Within ωB97M-V//r2SCAN+rVV10, the reaction Ni* + BCl3(g) → [1 B in Ni's place, with 1 Cl adsorbed]* + NiCl2(g) at a top Ni atom (originally bonded to 5 O) on adsorbate-free NiO(100) (1.38 nm² surface cell) (remark: not checked against measurements) is found to have a conversion reaction energy of 0.34 eV.